## KMg4As3 (space group R-3m)
r2SCAN results
direction-averaged hole mass m<sub>h</sub> (harmonic mean): 0.360 m0

## rhombohedral KAuC<sub>2</sub>N<sub>2</sub> (space group R-3m, No. 166)
HSE06 results
effective mass of electrons: 0.75 m0

## rhombohedral MnBi<sub>2</sub>AlO<sub>6</sub> (space group R3, No. 146)
PBEsol results
theoretical band gap: 0.00 eV

## MgAl2Se2S2 (space group P-4)
PBEsol results
remark: doubtful
direction-averaged hole mass m<sub>h</sub> (harmonic mean): 1.313 m0

## orthorhombic CdSiAs<sub>2</sub> (space group Amm2, No. 38)
SG4 results
remark: doubtful: it includes the strain energy of another functional's geometry
E<sub>f</sub>: 0.08 eV atom⁻¹
experiment: CdSiAs2 (I-42d): formation enthalpy -74.5 kJ/mol, or -0.193 eV/atom

## cubic KNbO<sub>3</sub>, +3% axial strain in the [001] direction
PBEsol results
remark: doubtful: two programs disagree under PBEsol
k (193 nm): 0.519

## tetragonal ordered SrZr<sub>0.75</sub>Hf<sub>0.25</sub>O<sub>3</sub> (space group P4/mmm, No. 123), at 2 GPa
r2SCAN results
effective mass of electrons: 0.52 m0

## Be2SSe (space group I-42d)
HSE06 results
E<sub>f</sub>: -1.05 eV atom⁻¹

## tetragonal Sc<sub>4</sub>FeZn<sub>3</sub> (space group P4/mmm, No. 123)
PBEsol results
bulk elastic modulus: 92 GPa

## monoclinic C<sub>2</sub>H<sub>3</sub>AuClN (space group P2<sub>1</sub>/m, No. 11), at 1.5 GPa
r2SCAN+D3(BJ)+SOC results
theoretical smallest valence-to-conduction band gap at the same k-point: 3.399 eV

## FeZnPb2O6 (space group R3), +1.5% uniaxial strain along [0001]
PET-OMat-S (machine-learned potential) results
atomic volume: 13.1 A^3/atom

## cubic ZrRuCoAl (space group F-43m, No. 216), in the ZrRuCoGa lattice
HSE06 results
remark: doubtful
theoretical smallest valence-to-conduction band gap at the same k-point: 0.722 eV

## trigonal Mg<sub>3</sub>Pd<sub>4</sub>Al<sub>2</sub> (space group P-3m1, No. 164)
PET-MAD-S 1.6 (machine-learned potential) results
bulk elastic modulus: 107 GPa

## hexagonal LaNbB<sub>4</sub> (space group P6/mmm, No. 191)
PET-OMat-S (machine-learned potential) results
shear modulus (VRH average): 220.2 GPa
modulus of elasticity (Hill average): 490.6 GPa
single-crystal elastic constant C11: 517.5 GPa
single-crystal elastic constant C12: 50.48 GPa
single-crystal elastic constant C13: 84.22 GPa
single-crystal elastic constant C33: 434.2 GPa

## Al2TeSe (space group P-6m2)
r2SCAN+D3(BJ) results
atomic volume: 28.0 A^3/atom

## Mo7Co6 (space group R-3m), +1.5% uniaxial strain along [1-100]
CHGNet 0.3.0 (machine-learned potential) results
energy difference ΔE with respect to the unstrained lattice: 1.333 meV/atom
uniaxial stress (+ tensile, − compressive): 2.265 GPa

## InBN2 (space group R3m)
SCAN results
theoretical smallest valence-to-conduction band gap at the same k-point: 1.129 eV

## tetragonal Ti<sub>4</sub>PdCu (space group P4/mmm, No. 123)
vdW-DF2 results
E<sub>f</sub>: -0.28 eV atom⁻¹

## K2NaZnF6 (space group I4/m)
r2SCAN results
remark: doubtful
electronic density of states near the Fermi level (within about 0.2 eV): 0.842 states/eV per atom
shear modulus (VRH average): 22.91 GPa
modulus of elasticity (Hill average): 59.64 GPa
single-crystal elastic constant C11: 79.27 GPa
single-crystal elastic constant C12: 40.91 GPa
single-crystal elastic constant C13: 30.24 GPa

## cubic SnTe, +1.5% axial strain in the [111] direction
mBJ results
median optical transition energy E<sub>med</sub>: 1.579 eV

## cubic VPd<sub>3</sub> (space group Pm-3m, No. 221), under biaxial strain of -0.5% in the (001) plane
r2SCAN results
remark: doubtful: the run may have ended in a false, metastable or unconverged electronic or spin state
strain perpendicular to the (001) plane: 0.446 %

## monoclinic La<sub>2</sub>SiO<sub>5</sub> (space group C2/c, No. 15), +3% (001) biaxial strain, out-of-plane dimension fixed
r2SCAN+SOC results
energy difference ΔE with respect to the unstrained lattice: 17.24 meV/atom
avg. in-plane stress (+ = tension): 5.669 GPa

## orthorhombic AlBN<sub>2</sub> (space group Aem2, No. 39)
HSEsol results
theoretical smallest valence-to-conduction band gap at the same k-point: 4.474 eV

## monoclinic Cu<sub>2</sub>HgIn<sub>2</sub>S<sub>5</sub> (space group Cm, No. 8)
HSE06 results
theoretical smallest valence-to-conduction band gap at the same k-point: 0.795 eV

## trigonal Ru<sub>5</sub>Pt<sub>2</sub>Si<sub>2</sub>Ge<sub>2</sub> (space group P3m1, No. 156)
PBEsol results
atomic volume: 14.6 A^3/atom

## Al4NP2Sb (space group Ima2)
PET-OMAD-S (machine-learned potential) results
bulk elastic modulus: 81 GPa

## cubic AuSnSb (space group P-43m, No. 215)
r2SCAN+D3(BJ) results
remark: doubtful
electronic density of states near the Fermi level (within about 0.4 eV): 0.326 states/eV per atom

## monoclinic HgTl<sub>2</sub>PbBr<sub>4</sub> (space group C2/m, No. 12), under biaxial strain of -1.5% in the (100) plane
WC results
direction-averaged hole mass m<sub>h</sub> (harmonic mean): 0.448 m0

## tetragonal AlB<sub>4</sub>N<sub>5</sub> (space group I-4, No. 82)
HSE06 results
theoretical band gap: 5.30 eV

## SnZn4Se5 (space group I4/mmm), at 10 GPa
r2SCAN results
unit-cell edge length a: 3.748 angstrom
length of lattice vector c: 26.14 angstrom
density: 7.009 g/cm^3
average nearest-neighbor distance: 2.548 angstrom
minimum first-shell distance around Sn: 2.651 angstrom
longest Sn bond length in the first coordination shell: 2.735 angstrom

## monoclinic C<sub>5</sub>FeO<sub>5</sub> (space group C2/c, No. 15), at 1 GPa
r2SCAN+D3(BJ) results
remark: doubtful
direction-averaged hole mass m<sub>h</sub> (harmonic mean): 5.704 m0

## monoclinic ReOF<sub>4</sub> (space group C2/c, No. 15)
BEEF-vdW results
E<sub>f</sub>: -2.08 eV atom⁻¹